native-oxide-model Ru(0001) (disordered RuO2 layer, 3.8 OH per nm²) paired against amorphous SiO2 with an OH coverage of 4.1 nm⁻², initial uptake of MoO2Br2 with no inhibitor, precursor supplied at 10 Pa; transition-state theory on rev-vdW-DF2//r²SCAN+rVV10 (no better than guessing on published processes) (remark: this method missed its lab check on sticking probabilities; first steps on ideal surfaces, not a film's selectivity; one patch of a glass that a learned potential made; the limits are for a further step that takes 1 s or no time; the slab has a lower form; this approach missed its lab check on selectivity); lower limit of the base-10 logarithm of the rate of uptake on oxidised Ru relative to that on SiO2 at 250 °C 3.3; lower limit of the base-10 logarithm of the rate of uptake on oxidised Ru relative to that on SiO2 at 400 °C 3.6; lower limit of the base-10 logarithm of the rate of uptake on oxidised Ru relative to that on SiO2 at 550 °C 3.5; upper limit of the base-10 logarithm of the uptake rate on oxidised ruthenium relative to SiO2 at 250 °C 6.5; upper limit of the base-10 logarithm of the uptake rate on oxidised ruthenium relative to SiO2 at 400 °C 6.0; upper limit of the base-10 logarithm of the uptake rate on oxidised ruthenium relative to SiO2 at 550 °C 5.5